HSE06 predicts that KB4O6F (No. 9) has a theoretical E_g of 7.97 eV.
HSE06 predicts that SnZnCu2Te3Se (No. 8) has a theoretical E_g of 0.40 eV.
HSE06 predicts that CaBa3P2Cl2 (No. 8) has a theoretical E_g of 1.91 eV.
r2SCAN gives PtIr2Mg3Y2La (No. 38) a theoretical E_g of 0.00 eV.
HSE06 gives YSCl (Pmmn) a theoretical E_g of 3.90 eV.
HSE06 gives C9H12N2O4 (No. 4) a theoretical E_g of 3.80 eV.
GW (G₀W₀@r2SCAN) gives Pr2SiO4CN2 (No. 2) (remark: 4f levels left out) a theoretical E_g of 6.27 eV.
HSE06 predicts that Ta3SeI4Br3 (No. 156) has a theoretical E_g of 1.49 eV.
HSE06 predicts that Sn3Ca7O2 (No. 65) has a theoretical E_g of 0.00 eV.
HSE06 gives Zr(Se2O5)(SeO4) (Cc) a theoretical E_g of 4.92 eV.
HSE06 predicts that V2Co2O7 (No. 14) has a theoretical E_g of 3.44 eV.
HSE06 gives Rb2MgZn2S4 (C2/m) a theoretical E_g of 3.75 eV.
HSE06 gives UPa3Na4N8 (No. 166) a theoretical E_g of 3.13 eV.
HSE06 predicts that NpBiTe (No. 129) has a theoretical E_g of 0.00 eV.
r2SCAN gives LaMgPd4Ga2 (R-3m) a theoretical E_g of 0.00 eV.
HSE06 gives GaIn2LaBr6 (No. 146) a theoretical E_g of 3.57 eV.
r2SCAN+rVV10 predicts that Ba5Sb2OS (P4/mmm) has a theoretical E_g of 0.85 eV.
r2SCAN+rVV10 gives Na7In3Se8 (P-1) a theoretical E_g of 1.68 eV.
r2SCAN predicts that Ni2ScGe (No. 63) has a theoretical E_g of 0.00 eV.
HSE06 predicts that Cd2BaSb2 (No. 164) has a theoretical E_g of 0.53 eV.
HSE06 gives ErCsP2O7 (No. 14) (remark: 4f levels left out) a theoretical E_g of 6.97 eV.
HSE06 gives Ti2Rb2O5 (No. 12) a theoretical E_g of 5.15 eV.
r2SCAN predicts that Cd2BaCs2O4 (No. 12) has a theoretical E_g of 1.93 eV.
HSE06 predicts that ScPb2NaCl8 (No. 10) has a theoretical E_g of 4.20 eV.
r2SCAN gives PtSi64 (No. 166) a theoretical E_g of 0.52 eV.
HSE06 gives C12H8O14Sr2 (No. 2) a theoretical E_g of 3.89 eV.
r2SCAN gives Ru10Nb3Y3B4 (No. 38) a theoretical E_g of 0.00 eV.
r2SCAN+U predicts that UMgF5 (No. 15) has a theoretical E_g of 1.75 eV.
HSE06 predicts that Cs2NpI4Cl2 (C2/m) has a theoretical E_g of 2.40 eV.
HSE06 gives kiddcreekite WSnCu6S8 a theoretical E_g of 1.60 eV.
r2SCAN gives Rh3Tl2NaO8 (No. 160) a theoretical E_g of 0.00 eV.
HSE06 gives Sc2BiTl3S6 (No. 12) a theoretical E_g of 1.25 eV.